DFT results

anatase titanium(IV) oxide [I4<sub>1</sub>/amd], scandium dopant on a titanium site
functional: r2SCAN meta-GGA
remark: this charge state isn't settled
net atomic charge of Sc from Bader analysis, defect charge state +3: 2.09 e